[r²SCAN+rVV10] Ni₃GeS₅ (Pbca): enthalpy of formation = -0.45 eV/atom